Calculated properties

Task: estimate the vdW-DF2 result for orthorhombic VNO₂F₆ (Cmmm) (pressurized to 2 GPa) (remark: without LO-TO splitting).
Answer: highest optical phonon frequency at Γ 2192 cm-1

Task: estimate the PBEsol result for hexagonal Zr₃Ag₂PdAl₃ (P6̄2m) (lattice parameters set to Zr₃Rh₂PdAl₃ values).
Answer: computed bandgap 0.0 eV

Task: estimate the r2SCAN+D4 result for BSe (Fmm2).
Answer: computed bandgap 2.1 eV

Task: estimate the AM05 result for rhombohedral InGaAl₂O₆ (R3̄) (uniaxially strained by +0.5% along [0001]).
Answer: computed smallest valence-to-conduction band gap at the same k-point 3.519 eV